First-principles data

Within HSE06, an erbium-for-zinc substitution (Er_Zn) in ZnTe is found to have a distance from the Er atom to its nearest neighbour, Te (charge -1) of 2.87 Å and a displacement of the Er atom from the lattice site (charge -1) of 0.33 Å.